DFT results

InSeO3H (P-1) / DFT-PBEsol / formation enthalpy -0.80 eV atom⁻¹